Task: estimate the MACE-MPA-0+D3(BJ) (machine-learned potential) result for C10H8N2S in P-1, no. 2 (3 GPa) (remark: doubtful: it relaxed to a cell whose proportions differ from the given one's by over 8%).
Answer: minimum optical phonon frequency ω_min at the Γ point (imaginary modes negative) 57.40 cm^-1

Q: What does r2SCAN meta-GGA give for Pu2O2S in P-3m1 (+0.8% uniaxial strain along [0001])?
A: The minimum optical phonon frequency ω_min at the Γ point (imaginary modes negative) is 78.47 cm^-1.

Q: What does MACE-MPA-0+D3(BJ) (machine-learned potential) give for Al3 In1 Te4 in P63mc, no. 186?
A: The minimum optical phonon frequency ω_min at the Γ point (imaginary modes negative) is 11.63 cm^-1.

Q: What does PET-OMAD-S (machine-learned potential) give for HgCdZnSe3 in Imm2?
A: The minimum optical phonon frequency ω_min at the Γ point (imaginary modes negative) is 27.12 cm^-1.